TaNbMoS5Se in P1 by r2SCAN+D3(BJ) -> E_form -1.15 eV/atom
Mn2Zn5 in C2/c, (100) surface, 11.7 Å film by HISS (remark: not the ground state) -> calculated band-gap energy 0.00 eV
CaYRhGa in Amm2, (010)-oriented surface, 4.0 Å thick by HSE12s (remark: doubtful: it includes the strain energy of another functional's geometry) -> E_surf 0.90 J m-2
TiV3C2P2 in P3m1, N_i⁰, 32-atom supercell, referenced to the pure elements by r2SCAN+D3(BJ) -> defect formation enthalpy ΔHf 2.33 eV
KAgReCl6 in P312 by HSE06 hybrid DFT -> maximum spin magnetic moment on a single atom 2.602 μ_B
Mo2GaC MAX phase in P6_3/mmc by r2SCAN+D3(BJ)-ATM+SOC -> density of states N(E) averaged over approximately EF ± 0.4 eV 0.542 states/eV per atom
ordered CuI0.75Cl0.25 in P-43m by r2SCAN meta-GGA -> lattice constant a 5.864 Å
AlP3, film, in (10-11) orientation,, thickness ≈ 10 Å, Ge substituted for the outermost Al by r2SCAN meta-GGA -> work function φ 4.38 eV
Ti6CN in P-31c, V_C⁰, 48-atom supercell, referenced to the pure elements by HSE06 hybrid DFT (remark: doubtful: it includes the strain energy of another functional's geometry) -> defect formation enthalpy ΔHf 2.09 eV
La2Cu4AsP2 in C2221 by PET-OMat-S (machine-learned potential) -> Hill shear modulus 33.37 GPa, VRH Young's modulus 89.23 GPa, highest Γ-point phonon frequency of the simulation cell 359.7 cm⁻¹, excess enthalpy over a mechanical mixture of I-4m2 La2Cu4P3 and I-4m2 La2Cu4As3 -5.945 meV/atom, Voigt-Reuss-Hill Poisson ratio ν_VRH 0.337, longitudinal wave speed cL in a polycrystal 4.496 km/s
GeGaSbSe in P3m1, nanosheet, 1 layer thick by rVV10 -> directionally averaged hole effective mass (harmonic mean) 0.120 m₀
CsRbHgTe in P4_222 by HSE06 hybrid DFT -> E_form -0.84 eV/atom
HfVS4 in P-3m1, neutral vanadium antisite on the Hf site, 36-atom supercell, referenced to the pure elements by r2SCAN+D3(BJ) (remark: doubtful: it includes the strain energy of another functional's geometry) -> defect formation enthalpy ΔHf 2.73 eV
Ag4Cu in P4/mmm, (110)-oriented surface, 4.0 Å thick by HSE06 hybrid DFT (remark: doubtful) -> density of states N(E) averaged over approximately EF ± 0.2 eV 0.309 states/eV per atom
LiO2Cl in P42/ncm by rev-vdW-DF2 -> directionally averaged hole effective mass (harmonic mean) 4.563 m₀
ordered Sc0.5Ga0.5N in C2/m, (010)-oriented surface, 7.7 Å thick by DFT-LDA (remark: doubtful: the cell's symmetry or starting geometry may have kept it from a lower structure) -> ionisation energy 4.43 eV